Computed values

HfSeS (P3m1) by HSE06 hybrid DFT -> HSE06 Fermi surface complexity factor for electrons 7, effective mass m* of electrons along the axis of smallest mass from the HSE06 hybrid functional 0.43 m0, HSE06 conduction-band effective mass in the heavy-mass direction 2.58 m0, minimum vertical separation between the two lowest conduction bands near the CBM (HSE06) 2.71 eV, assured electron complexity factor (HSE06) 7, assured m*_DOS,e (HSE06) 2.15 m0
PbSe3 (P-42_1m, No. 113) by HSE06 hybrid DFT -> HSE06 Fermi surface complexity factor for electrons 1.1, effective mass m* of electrons along the axis of smallest mass from the HSE06 hybrid functional 0.12 m0, HSE06 conduction-band effective mass in the heavy-mass direction 0.18 m0, minimum vertical separation between the two lowest conduction bands near the CBM (HSE06) 1.63 eV, assured electron complexity factor (HSE06) 1.1, assured m*_DOS,e (HSE06) 0.17 m0